crystal  system  functional  remark  quadrupole coupling C_Q of ¹⁷O [MHz]  field-gradient asymmetry η
amorphous form of InGaZnO$_{4}$  O atom (bonded to 2 In and 2 Ga at 1.82 to 2.61 Å), defect-free, quenched sample 7  DFT-r2SCAN  such values missed their lab check; a learned potential made the glass  3.33  0.27